DFT results

[r2SCAN with HSE06's shift] non-crystalline As39Ge8S7Se46 (remark: a learned potential made the glass): refractive index at 1550 nm = 2.822
[r2SCAN+rVV10] non-crystalline Si0.95K0.05O1.925 (remark: a learned potential made the glass): density = 2.210 g/cm³, Young's modulus = 61.2 GPa, mean coordination of the cations = 4.14, mean bond length = 1.727 Å, formation energy = -2.96 eV/atom
[r2SCAN+rVV10] non-crystalline Ti0.66Hf0.28La0.06O1.97 (remark: a learned potential made the glass): density = 5.663 g/cm³, Young's modulus = 118 GPa, mean coordination of the cations = 5.98, mean bond length = 2.038 Å, formation energy = -3.45 eV/atom
[r2SCAN with HSE06's shift] amorphous Zr37La28Si22Hf13 oxide (remark: a learned potential made the glass): calculated Tauc gap = 5.56 eV, refractive index at 633 nm = 1.966
[r²SCAN] non-crystalline Hf0.47Al0.43Si0.1OxNy (N/(N+O) = 0.5) (remark: a learned potential made the glass): static dielectric constant = 16.1
[r²SCAN] non-crystalline In0.39Sn0.39Zn0.22O1.585 (remark: a learned potential made the glass): static dielectric constant = 15.3
[r²SCAN] non-crystalline Ti0.73Ge0.21Hf0.06O2 (remark: a learned potential made the glass): static dielectric constant = 21.4
[r²SCAN] non-crystalline As48Se52 (remark: a learned potential made the glass): static dielectric constant = 11.9
[r2SCAN with HSE06's shift] non-crystalline Hf0.82Zr0.1La0.08OxNy (N/(N+O) = 0.42) (remark: a learned potential made the glass): calculated Tauc gap = 3.37 eV, refractive index at 633 nm = 2.423
[r²SCAN] non-crystalline Si0.84Ge0.16O2 (remark: a learned potential made the glass): static dielectric constant = 4.30
[r2SCAN+rVV10] amorphous Sr40Al30Si30 oxide (remark: a learned potential made the glass): density = 3.494 g/cm³, Young's modulus = 69.6 GPa, mean coordination of the cations = 5.14, mean bond length = 2.165 Å, formation energy = -3.23 eV/atom
[r²SCAN] non-crystalline Zn0.8In0.15Ga0.05O1.1 (remark: a learned potential made the glass): static dielectric constant = 13.3
[r2SCAN with HSE06's shift] non-crystalline Zr0.41Hf0.32Al0.27O1.865 (remark: a learned potential made the glass): calculated Tauc gap = 5.38 eV, refractive index at 633 nm = 2.048
[r2SCAN+rVV10] non-crystalline Sn0.4Zn0.4Ge0.2O1.6 (remark: a learned potential made the glass): density = 5.762 g/cm³, Young's modulus = 107 GPa, mean coordination of the cations = 4.98, mean bond length = 1.989 Å, formation energy = -1.69 eV/atom
[r²SCAN] non-crystalline Ge47Se26Te27 (remark: a learned potential made the glass): static dielectric constant = 24.3
[r²SCAN] non-crystalline Ti0.49Ba0.36Nb0.15O1.715 (remark: a learned potential made the glass): static dielectric constant = 20.8
[r2SCAN with HSE06's shift] non-crystalline Hf0.44Zr0.38Y0.18O1.91 (remark: a learned potential made the glass): calculated Tauc gap = 5.20 eV, refractive index at 633 nm = 2.115
[r2SCAN with HSE06's shift] non-crystalline Ti0.45Al0.42Hf0.13O1.79 (remark: a learned potential made the glass): calculated Tauc gap = 4.23 eV, refractive index at 633 nm = 2.067
[r2SCAN with HSE06's shift] non-crystalline Hf0.72Mg0.23Al0.05OxNy (N/(N+O) = 0.27) (remark: a learned potential made the glass): calculated Tauc gap = 3.81 eV, refractive index at 633 nm = 2.196
[r2SCAN+rVV10] non-crystalline Al0.62Ba0.2Si0.18OxNy (N/(N+O) = 0.34) (remark: a learned potential made the glass): density = 3.742 g/cm³, Young's modulus = 119 GPa, mean coordination of the cations = 4.79, mean bond length = 2.129 Å, formation energy = -2.51 eV/atom
[r²SCAN] non-crystalline Y0.9Si0.1O1.55 (remark: a learned potential made the glass): static dielectric constant = 17.1
[r2SCAN with HSE06's shift] non-crystalline As24Ge21Te55 (remark: a learned potential made the glass): refractive index at 1550 nm = 4.220
[r2SCAN with HSE06's shift] non-crystalline Ag10Ge21Se37Si32 (remark: a learned potential made the glass; this method failed a lab check: Tauc gap, between like materials): calculated Tauc gap = 0.725 eV
[r2SCAN+D3] non-crystalline Ge19Se54.3Te26.7 (remark: a learned potential made the glass): formation energy = -0.0678 eV/atom
[r²SCAN] a-Co25Fe65Hf10 (remark: a learned potential made the glass): density = 9.034 g/cm³, mean coordination = 12.6, mean bond length = 2.623 Å, formation energy = 0.0292 eV/atom
[r2SCAN+rVV10] amorphous Sn51In23Hf17Zn9 oxide (remark: a learned potential made the glass): density = 7.036 g/cm³, Young's modulus = 121 GPa, mean coordination of the cations = 5.73, mean bond length = 2.090 Å, formation energy = -2.09 eV/atom
[r²SCAN] non-crystalline Ga20Ge37S30Te13 (remark: a learned potential made the glass): static dielectric constant = 18.1
[r2SCAN+rVV10] non-crystalline Si0.5Hf0.4Al0.1O1.95 (remark: a learned potential made the glass): density = 4.974 g/cm³, Young's modulus = 86.2 GPa, mean coordination of the cations = 4.77, mean bond length = 1.863 Å, formation energy = -3.25 eV/atom
[r2SCAN+rVV10] amorphous Hf58Al42 oxide (remark: a learned potential made the glass): density = 7.508 g/cm³, Young's modulus = 156 GPa, mean coordination of the cations = 5.83, mean bond length = 2.012 Å, formation energy = -3.53 eV/atom
[r2SCAN+rVV10] non-crystalline Ta0.39Mg0.29Ti0.26Hf0.06O1.905 (remark: a learned potential made the glass): density = 6.120 g/cm³, Young's modulus = 114 GPa, mean coordination of the cations = 5.57, mean bond length = 1.996 Å, formation energy = -3.15 eV/atom
[r2SCAN+D3] amorphous Ge30Ga8Se44S18 (remark: a learned potential made the glass): calculated gap without tail states = 1.76 eV
[r²SCAN] non-crystalline Hf0.77Zr0.09Si0.08Al0.06OxNy (N/(N+O) = 0.22) (remark: a learned potential made the glass): static dielectric constant = 20.3